Simulation summary

rhombohedral perovskite CsGeCl3 was studied in r²SCAN+rVV10, where its average Cs Bader charge equals 0.89 e, its average Ge Bader charge equals 1.15 e and its average Cl Bader charge equals -0.68 e.